| compound | symmetry | case | method | result | experiment |
|---|---|---|---|---|---|
| MgCoH2 | P4/mmm | - | r²SCAN | maximum local magnetic moment 0.90 μ_B; magnetization 0.00 T; magnitude of the spin polarisation of the Fermi-level density of states 0.0 %; magnetic energy difference ΔE = E_other − EFM (lowest-energy other order) -27 meV per magnetic atom | - |
| defect chalcopyrite HgGa2Te4 | I-4 | - | r2SCAN+rVV10 | ρ 6.34 g/cm^3; energy relative to competing phases -20 meV atom⁻¹; atomisation energy per atom 2.75 eV atom⁻¹ | density = 6.42 g/cm³ (direct experimental density, not x-ray) |
| As3AuCa3Pt2 | No. 187 | - | r2SCAN+rVV10, from the Fermi surface | ⟨ωp⟩ 4.30 eV | - |
| CCaN4Ti4 | No. 166 | - | anisotropic Eliashberg theory in PBEsol | anisotropic Eliashberg Tc 3.4 K | - |
| CaF4Zn | No. 88 | - | HSE06 | computed band gap 7.8 eV | - |
| chalcopyrite-type N2NaP | - | - | r²SCAN | total magnetic moment per atom 0.0 μB per atom | - |
| Li5Ir2 | P4/mbm | - | r2SCAN+rVV10, from the Fermi surface | ⟨ωp⟩ 5.00 eV | - |
| anti-NiAs-type niobium nitride | - | - | r²SCAN | r2SCAN square-wire resistivity ρ (w = 8 nm, T = 300 K) 30.9 μΩ·cm | - |
| Sr4PtSe3 | Pm-3m | - | r2SCAN+rVV10 | computed smallest direct gap 2.92 eV | - |
| Cs2TeO4 | P4122 | start: HSE06 | G0W0@HSE06 | lowest direct QP gap from one-shot GW starting from HSE06 5.28 eV; Eg^dir − Eg (HSE06+G0W0) 0.04 eV | - |
| CeLiNO | No. 129 | - | the Bethe-Salpeter equation (on r2SCAN's bands) | lowest singlet exciton binding energy from the Bethe–Salpeter equation 0.559 eV; energy offset ΔE of the lowest optically bright exciton from the lowest singlet state 96 meV; total oscillator strength density of the lowest-lying bright exciton 0.79 per nm³; oscillator strength of the first bright exciton along its strongest polarization direction 1.2 per nm³; ΔEST 107.3 meV | - |
| MgPt2ZnSn2 | P-4m2 | - | r2SCAN+rVV10 | integrated solar absorptance A_sol of an optically flat surface 23 % | - |